the reaction PtO(MeCp)* → Pt(MeCp)* + O* on Pt(111) by rev-vdW-DF2 (remark: this method missed its lab check; an adsorbate's ring lies on the surface, and has nearly left its metal) -> forward activation barrier from the adsorbed reactant 0.27 eV
non-crystalline In–Ga–Zn oxide with [In]:[Ga]:[Zn] = 5:1:6, Zn atom (bonded to 4 O at 1.89 to 2.04 Å), melt-quench model no. 7, without defects by HSE06 on r2SCAN geometries (remark: such values missed their lab check; a learned potential made the glass) -> ⁶⁷Zn NMR quadrupolar coupling parameter C_Q 21.2 MHz